Q: What does LDA give for the Nb₃VN₄(112̄0) surface [P3m1] (7.8 Å film)?
A: The electronic density of states near the Fermi level (within about 0.2 eV) is 0.444 states/eV per atom.

Task: estimate the r²SCAN result for the Ti₃Ru₂Cu(110) surface [P4/mmm] (8.6 Å film).
Answer: electronic density of states near the Fermi level (within about 0.2 eV) 0.825 states/eV per atom

Task: estimate the HSE06 result for the Au₃Sb₂(112̄0) surface [R3̄m] (7.9 Å film).
Answer: electronic density of states near the Fermi level (within about 0.2 eV) 0.440 states/eV per atom

Q: What does HSE12 give for the V₇Ru(100) surface [I4/mmm] (8.4 Å film)?
A: The electronic density of states near the Fermi level (within about 0.2 eV) is 0.644 states/eV per atom.

Q: What does r2SCAN+D3(BJ)-ATM give for the (110) surface of MgLa2Zn [Fm-3m] (8.0 Å film)?
A: The electronic density of states near the Fermi level (within about 0.2 eV) is 0.832 states/eV per atom.

Q: What does HSE06 give for the BaCa₂Zn₂Ga₂(112̄0) surface [R3̄m] (11.4 Å film)?
A: The electronic density of states near the Fermi level (within about 0.2 eV) is 0.387 states/eV per atom.

Q: What does HSE06 give for the (11-20) surface of Cu3Al4 [R3m] (6.8 Å film) (remark: doubtful)?
A: The electronic density of states near the Fermi level (within about 0.2 eV) is 0.371 states/eV per atom.

Task: estimate the r²SCAN result for the (001) surface of TiNb2 [Cmcm] (11.9 Å film).
Answer: electronic density of states near the Fermi level (within about 0.2 eV) 1.350 states/eV per atom

Task: estimate the SG4 result for the In₂AlF₆(010) surface [C2/m] (7.2 Å film).
Answer: electronic density of states near the Fermi level (within about 0.2 eV) 0.059 states/eV per atom

Q: What does PBEsol give for the (001) surface of MoPt2 [Immm] (16.5 Å film)?
A: The electronic density of states near the Fermi level (within about 0.2 eV) is 0.775 states/eV per atom.

Q: What does r2SCAN+SOC give for the TaAl(101) surface [I4₁/amd] (10.7 Å film)?
A: The electronic density of states near the Fermi level (within about 0.2 eV) is 0.613 states/eV per atom.

Q: What does PBEsol give for the PdSn(112̄0) surface [P6₃/mmc] (6.1 Å film)?
A: The electronic density of states near the Fermi level (within about 0.2 eV) is 0.453 states/eV per atom.

Q: What does r2SCAN+rVV10 give for TaCo4Al3 [I4/mmm]?
A: The electronic density of states near the Fermi level (within about 0.2 eV) is 0.272 states/eV per atom, the degree of spin polarisation around EF is 45.63 % and the maximum atom-resolved spin moment is 0.761 μ_B.

Q: What does r²SCAN give for a film with its surfaces parallel to the (110) planes of Fe₃PtNi₂ (about 7 Å thick (on the ordered crystal's own axes))?
A: The electronic density of states near the Fermi level (within about 0.2 eV) is 0.788 states/eV per atom, the degree of spin polarisation around EF is -65.15 % and the maximum atom-resolved spin moment is 3.332 μ_B.

Q: What does HSE06 give for the Ru₄FeGa₅(101) surface [P4/mmm] (11.7 Å film)?
A: The electronic density of states near the Fermi level (within about 0.2 eV) is 0.285 states/eV per atom, the degree of spin polarisation around EF is 1.21 % and the maximum atom-resolved spin moment is 3.040 μ_B.

Task: estimate the HSE12s result for FeCo₃Ga₂ [P4/mmm] (remark: doubtful: the cells may be in different spin or electronic states, so their differences needn't come from the stated change).
Answer: electronic density of states near the Fermi level (within about 0.2 eV) 0.254 states/eV per atom and degree of spin polarisation around EF -22.29 %

Task: estimate the PBEsol result for the Y₂PtIn(110) surface [P4/mmm] (5.0 Å film).
Answer: electronic density of states near the Fermi level (within about 0.2 eV) 0.913 states/eV per atom

Q: What does HSE06 give for the Au₆Cu₅In(001) surface [P2/m] (13.3 Å film)?
A: The electronic density of states near the Fermi level (within about 0.2 eV) is 0.213 states/eV per atom.

Q: What does r²SCAN give for the (11-20) surface of Ba3As [R-3m] (9.2 Å film)?
A: The electronic density of states near the Fermi level (within about 0.2 eV) is 1.052 states/eV per atom.

Task: estimate the r²SCAN result for the ordered Zr₀.₅Ti₀.₅N(101̄0) surface [P3̄m1] (6.3 Å film) (remark: doubtful).
Answer: electronic density of states near the Fermi level (within about 0.2 eV) 0.461 states/eV per atom

Q: What does r2SCAN+rVV10 give for the CoNiCuAl₂(112̄0) surface [P3m1] (3.9 Å film)?
A: The electronic density of states near the Fermi level (within about 0.2 eV) is 0.674 states/eV per atom.

Task: estimate the WC result for the (11-20) surface of MoRu2Co [P-6m2] (4.0 Å film).
Answer: electronic density of states near the Fermi level (within about 0.2 eV) 1.238 states/eV per atom, degree of spin polarisation around EF -32.78 % and maximum atom-resolved spin moment 1.830 μ_B

Task: estimate the PBEsol result for the CaNbBi₂O₈(010) surface [Cmmm] (7.1 Å film).
Answer: electronic density of states near the Fermi level (within about 0.2 eV) 0.191 states/eV per atom

Q: What does HSE06 give for a film with its surfaces parallel to the (010) planes of NbW₂Mo (about 9 Å thick (on the ordered crystal's own axes))?
A: The electronic density of states near the Fermi level (within about 0.2 eV) is 0.533 states/eV per atom.